{"compound": "Ga2AlB3P6", "space_group": "Cm", "method": "DFT-r2SCAN", "remark": "doubtful: it includes the strain energy of another functional's geometry", "energy of mixing from GaBP2 and AlBP2 in the R3m structure [meV/atom]": -0.105}